At the MS-PBEl level, Ir6Zn5Ge (#65) shows a density of states within about 0.4 eV of the Fermi level of 0.517 states/eV per atom.
According to rVV10, a neutral vacancy on the S sublattice (VS) (site 2 of 3) in ordered In0.5Ga0.5S0.75Se0.25 (#160) (32-atom cell, from the pure elements) has a defect formation energy of 2.2 eV.
According to r²SCAN, a neutral Fe vacancy (site 2 of 2) in Sr2LaFe3O9 (P-3m1) (45-atom cell) has a density of states within about 0.4 eV of the Fermi level of 0.141 states/eV per atom, a spin polarisation near the Fermi level of 4.84 %, a net spin moment of the cell of 30.85 μB and a largest spin moment on one atom of 3.346 μB.
According to WC, Ba2SrWO6 (0 1 0) (#12) (9.0 Å film) has an electron affinity of 2.3 eV.
According to r²SCAN, a Pb substitutional on Mg (PbMg) in ordered Mg0.25Zn0.75Pd (#123) (25% Pb) has a lattice constant a of 4.098 Å, a lattice constant c of 6.956 Å, a mean distance from the doped site to its 12 nearest neighbours of 2.841 Å and a change in volume per atom of 2.206 %.
According to vdW-DF3-opt2, Ca3Pt4Ga4 (#121) has a density of states within about 0.4 eV of the Fermi level of 0.338 states/eV per atom.
According to HSE06, a neutral vacancy on the Au sublattice (VAu) in Mg4AuCu (#97) (48-atom cell) has a density of states within about 0.4 eV of the Fermi level of 0.325 states/eV per atom.
According to MACE-MPA-0 (machine-learned potential), ordered CaAl1.5Ga0.5B2O7 (#146) has a bulk modulus of 100 GPa.
According to optB88-vdW, Ti2GaC (11-20) (#160) (9.1 Å film) (remark: doubtful: it includes the strain energy of another functional's geometry) has a surface energy of 2.5 J/m².
According to rVV10, Sb substituting for V (site 1 of 2) in TaWV2S8 (Pmm2) (1 in 4) has a lattice constant a of 3.333 Å, a lattice constant b of 12.19 Å, a lattice constant c of 5.771 Å, a mean distance from the doped site to its 6 nearest neighbours of 2.622 Å and a change in volume per atom of 4.470 %.
At the GGA-PBEsol level, Ir3Si (I4/mcm) shows a density of states within about 0.4 eV of the Fermi level of 0.585 states/eV per atom.
According to GGA-PBEsol, a neutral vacancy on the Ti sublattice (VTi) (next to 2 C and 3 O) in Ti8C4O3 (#12) (30-atom cell, from the pure elements) has a defect formation energy of 3.1 eV.
At the GGA-PBEsol level, RhCoAl2 (#123) shows a net moment of 0.0 μB per atom.
According to r²SCAN, a Si substitutional on In (SiIn) (site 3 of 3) in In3Ga3P2Sb4 (#8) (1 in 9) has a substitution energy of 0.6 eV.
According to HSE06, Re substituting for Mg in NiAs-type MgTe (P63/mmc) (1 in 18) (remark: doubtful) has a theoretical widest gap near the Fermi level of 0.790 eV. Experimentally, undoped MgTe (phase not stated) has a band gap of 3.6 eV.
At the r²SCAN level, a Br substitutional on O (BrO) (site 2 of 3) in Al4CO4 (#36) (1 in 16) shows a net spin moment of the cell of 1 μB and a largest spin moment on one atom of 0.098 μB.
According to HSE06, V5Sn (Cmmm) has a theoretical band gap of 0.0 eV.
According to GGA-PBEsol, a Zn substitutional on Mg (ZnMg) in Mg2Pt9Ag (#123) (1 in 4) has a density of states within about 0.4 eV of the Fermi level of 0.775 states/eV per atom.
At the r²SCAN level, SnGe (F-43m) shows a density of states within about 0.4 eV of the Fermi level of 0.037 states/eV per atom.
According to r²SCAN, the (11-20) surface of FeCu2Al4 (R-3m) (10.2 Å film) has a mean distance to the nearest neighbour of 2.465 Å, a distance between the film's outermost nuclei of 8.322 Å and a shortest distance between two atoms of 2.431 Å.
According to r²SCAN, Zn3Se2Te (#21) has a lattice constant a of 5.823 Å, a lattice constant b of 17.45 Å and a lattice constant c of 5.812 Å.
According to GGA-PBEsol, a Ge substitutional on Bi (GeBi) (9-fold site) in Ca5Bi3O (#69) (1 in 12) has a substitution energy of 0.6 eV.
At the MACE-MPA-0+D3(BJ) (machine-learned potential) level, the (010) surface of Bi3InS6 (P21/m) (8.0 Å film) shows a surface energy of 0.5 J/m².
According to r2SCAN+SOC, Ca2Pt2In (1 0 0) (#15) (9.7 Å film) has a work function of 3.3 eV.
At the MACE-MPA-0 (machine-learned potential) level, a neutral vacancy on the Nb sublattice (VNb) (site 3 of 3) in Hf3TaNb3C7 (#8) (42-atom cell, from the pure elements) shows a defect formation energy of 6.3 eV.
At the DSH level, ordered Ba0.75Sr0.25O (#65) shows a theoretical widest gap near the Fermi level of 4.646 eV and a theoretical gap between filled and empty levels of 4.646 eV.
According to r²SCAN, a La substitutional on Zr (La_Zr) in cubic ZrV2O7 (#205) (1 in 4) has a lattice constant a of 9.071 Å, a mean distance from the doped site to its 6 nearest neighbours of 2.396 Å and a change in volume per atom of 5.385 %.
According to r2SCAN+D3(BJ)-ATM, a neutral vacancy on the K sublattice (VK) (site 2 of 2) in K2CaSnO4 (#10) (32-atom cell) has a net spin moment of the cell of 1 μB and a largest spin moment on one atom of 0.145 μB.
At the LDA level, a thin (11-20)-oriented layer of SrCuAs (about 8 Å thick (on the ordered crystal's own axes)) shows an ionization potential of 3.6 eV.
At the HSE06 level, Y7AuO12 (#1) (middle pair) (remark: doubtful: two programs disagree under PBEsol) shows an interaction energy of the pair (negative for attraction) of -1.780 eV.
According to GGA-PBEsol, a Mn substitutional on Ti (MnTi) in TiS2 (#141) (1 in 8) has a lattice constant a of 6.784 Å, a lattice constant c of 9.527 Å, a mean distance from the doped site to its 6 nearest neighbours of 2.325 Å and a change in volume per atom of -1.414 %.
According to r2SCAN+rVV10, a Cd substitutional on Y (CdY) in M'-type YTaO4 (1 in 4) has a substitution energy of 9.4 eV.